formula	case	method	remark	result
InGaZnO<sub>4</sub> (amorphous, low density, 5.53 g/cm³)	O atom (bonded to 1 Ga and 2 Zn; 3.90 Å from the defect) at an O vacancy holding two H (charge +2; as one H on metal and a hydroxyl; the missing O was bonded to 4 In; nearest metals In at 2.3 Å, In at 2.3 Å, In at 2.3 Å, In at 2.6 Å and Ga at 3.6 Å)	HSE06 on r²SCAN geometries	such values missed their lab check; a learned potential made the glass	C_Q(¹⁷O) 5.53 MHz
a-In–Ga–Zn–O with cation ratio In:Ga:Zn = 2:2:1	O atom (bonded to 2 In, 1 Ga and 1 Zn; 3.62 Å from the defect) at interstitial H (charge -1; as a hydroxyl; nearest metals Zn at 2.3 Å, Ga at 2.4 Å, Ga at 2.4 Å, In at 2.8 Å and In at 2.9 Å)	r2SCAN	such values missed their lab check; a learned potential made the glass; it may ionize in a larger cell; metals trap two of the electrons, and in HSE06 such forms are almost never as stable as charge +1	C_Q(¹⁷O) 3.23 MHz; asymmetry parameter of the nuclear quadrupole interaction 0.68
a-In–Ga–Zn–O with cation ratio In:Ga:Zn = 4:2:3	O atom (bonded to 2 In and 1 Zn; 3.50 Å from the defect) at interstitial H (charge -1; as H on metal; nearest metals In at 1.7 Å, In at 2.4 Å, In at 3.1 Å, Zn at 3.3 Å and Zn at 3.6 Å)	r2SCAN	such values missed their lab check; a learned potential made the glass; usually not the lowest form at this charge; the sign means little, as η is near 1	C_Q(¹⁷O) -3.28 MHz; asymmetry parameter of the nuclear quadrupole interaction 0.95
a-In–Ga–Zn–O with cation ratio In:Ga:Zn = 2:1:1	O atom (bonded to 1 In and 3 Zn at 1.92 to 2.13 Å), defect-free, quenched sample 7	LAK on r²SCAN geometries	such values missed their lab check; a learned potential made the glass	C_Q(¹⁷O) -2.43 MHz
amorphous In-Ga-Zn oxide (In:Ga:Zn = 5:1:3)	O atom (bonded to 2 In and 2 Zn; 2.59 Å from the defect) at interstitial H (charge -1; as H on metal; nearest metals In at 1.8 Å, In at 2.1 Å, Zn at 2.3 Å, In at 3.2 Å and In at 3.3 Å)	r2SCAN	such values missed their lab check; a learned potential made the glass; usually not the lowest form at this charge; includes a lasting rearrangement of the glass; the sign means little, as η is near 1	C_Q(¹⁷O) -1.26 MHz; asymmetry parameter of the nuclear quadrupole interaction 0.99
In-Ga-O in the amorphous phase (In:Ga at. ratio 2:1)	O atom (bonded to 2 In and 1 Ga; 3.19 Å from the defect) at an O vacancy (charge +2; the missing O was bonded to 2 In and 2 Ga; nearest metals Ga at 2.2 Å, In at 2.6 Å, In at 2.7 Å, Ga at 2.7 Å and Ga at 3.4 Å)	r2SCAN	such values missed their lab check; a learned potential made the glass	C_Q(¹⁷O) 3.85 MHz; asymmetry parameter of the nuclear quadrupole interaction 0.18
amorphous In-Ga-Zn oxide (In:Ga:Zn = 3:2:1)	O atom (bonded to 1 In, 1 Ga and 1 Zn; 3.13 Å from the defect) at an O vacancy holding one H (charge +1; as H on metal; the missing O was bonded to 2 In and 1 Zn; nearest metals In at 1.9 Å, Zn at 2.3 Å, In at 2.6 Å, Ga at 2.9 Å and Ga at 3.3 Å)	LAK on r²SCAN geometries	such values missed their lab check; a learned potential made the glass; includes a lasting rearrangement of the glass	C_Q(¹⁷O) -5.27 MHz
a-In–Ga–Zn–O with cation ratio In:Ga:Zn = 3:1:1	O atom (bonded to 3 In and 1 Ga; 3.94 Å from the defect) at interstitial H (charge -1; as a hydroxyl; nearest metals In at 2.7 Å, In at 2.7 Å, In at 3.0 Å, In at 3.3 Å and In at 3.5 Å)	LAK on r²SCAN geometries	such values missed their lab check; a learned potential made the glass; it may ionize in a larger cell; metals trap two of the electrons, and in HSE06 such forms are almost never as stable as charge +1	C_Q(¹⁷O) -1.61 MHz
In-Ga-O in the amorphous phase (In:Ga at. ratio 3:1)	O atom (bonded to 4 In; 2.82 Å from the defect) at interstitial H (charge +1; as a hydroxyl; nearest metals In at 2.7 Å, In at 2.8 Å, In at 2.8 Å, Ga at 3.0 Å and In at 3.2 Å)	HSE06 on r²SCAN geometries	such values missed their lab check; a learned potential made the glass; includes a lasting rearrangement of the glass	C_Q(¹⁷O) 2.19 MHz
a-In–Ga–Zn–O with cation ratio In:Ga:Zn = 2:1:2	O atom (bonded to 2 Ga and 1 Zn; 3.61 Å from the defect) at an O vacancy (charge +2; the missing O was bonded to 1 In and 2 Ga; nearest metals Ga at 2.6 Å, In at 2.7 Å, Ga at 2.8 Å, Zn at 3.3 Å and Ga at 3.3 Å)	HSE06 on r²SCAN geometries	such values missed their lab check; a learned potential made the glass	C_Q(¹⁷O) 4.58 MHz
a-In–Ga–Zn–O with cation ratio In:Ga:Zn = 2:3:1	O atom (bonded to 1 In and 2 Ga at 1.82 to 2.14 Å), defect-free, quenched sample 2	LAK on r²SCAN geometries	such values missed their lab check; a learned potential made the glass	C_Q(¹⁷O) 3.07 MHz
amorphous In-Zn oxide (In:Zn = 2:1)	O atom (bonded to 3 In; 3.74 Å from the defect) at an O vacancy (charge +2; the missing O was bonded to 3 In and 1 Zn; nearest metals Zn at 1.9 Å, In at 2.1 Å, In at 2.4 Å, In at 2.9 Å and In at 3.3 Å)	r2SCAN	such values missed their lab check; a learned potential made the glass; includes a lasting rearrangement of the glass	C_Q(¹⁷O) 3.79 MHz; asymmetry parameter of the nuclear quadrupole interaction 0.25